Computed values

compound	symmetry	case	method	remark	result	expt.
zinc-blende gallium arsenide	F-43m, #216	-	PBEsol+D3(BJ)	-	calculated energy band gap 0.46 eV	band gap 1.43 eV (bulk)
MgSbSe3	R-3, #148	free-standing 2D crystal, 1 layer	PBE+D3	-	E_vac − E_CBM 4.90 eV	-
zirconium titanate (ZrTiO4)	I-4m2, #119	neutral oxygen vacancy (VO) (next to 2 Ti and 1 Zr), under -1% of biaxial strain in the (001) plane, 30-atom cell, from the pure elements	DFT (PBE)	doubtful: it includes the strain energy of another functional's geometry	E_form 5.08 eV	-
Si2CGe	R3m, #160	neutral carbon vacancy (VC), 28-atom cell	rSCAN	-	density of states within about 0.4 eV of the Fermi energy 0.162 states/eV per atom	-
(001)-oriented Ru2Si surface	Pnma, #62	7.4 Å film	DFT (PBEsol)	-	specific surface energy 2.70 J/m²	-
pyrite-type HAlO2	-	-	DFT (PBEsol)	-	unit-cell parameter a 4.770 angstrom; density 3.671 g/cm^3; mean distance to the closest neighbouring atom 1.380 angstrom; minimum distance between any two atoms 1.188 angstrom	HAlO2 (diaspore, Pnma): density 3.44 g/cm³ (printed as specific gravity)
(100)-oriented Ag2KAsO4 surface	I-42m, #121	14.7 Å film	PBE+D3	-	E_vac − E_CBM 4.72 eV	-
2H-CuAlO2	P63/mmc	-	WC	doubtful: it includes the strain energy of another functional's geometry	formation enthalpy -2.12 eV atom⁻¹	-
ZrNbMo2S8	P3m1	Fe substituting for Mo (site 2 of 2), 1 in 6	PBE+D3(BJ)	-	energy of substitution 2.78 eV	-
Ru4NbTaTi2	P4/mmm, #123	-	PET-MAD-S 1.6 (machine-learned potential)	-	polycrystalline shear modulus in the Voigt-Reuss-Hill approximation 81.87 GPa; E_Hill 210.5 GPa; single-crystal elastic constant C11 273.3 GPa; single-crystal elastic constant C12 105.8 GPa; single-crystal elastic constant C13 111.6 GPa; single-crystal elastic constant C33 266.9 GPa	-
Hg3AsSe4I	P63mc	sheet, 1 layer	DFT-LDA	-	calculated lowest direct band-gap energy E_dir 1.720 eV	-
(11-20)-oriented Zn4CdS4Se surface	R3m, #160	3.9 Å film	DFT (PBE)	-	ionization potential 6.11 eV	-
NbVCO	R3m	(11-20) surface, 7.6 Å film	DFT (PBEsol)	-	specific surface energy 2.67 J/m²	-
indium (In)	-	(001)-cut slab, about 7 Å thick, with Al for the outermost In	DFT (PBEsol)	doubtful	density of states within about 0.2 eV of the Fermi energy 0.683 states/eV per atom	-
Al3NP2	C222	O substituting for N, 1 in 4	DFT (PBE)	doubtful: it includes the strain energy of another functional's geometry	energy of substitution -1.36 eV	-
LaRh2As2	P4/nmm	(100) surface, 6.5 Å film	PET-OMat-S (machine-learned potential)	-	specific surface energy 0.94 J/m²	-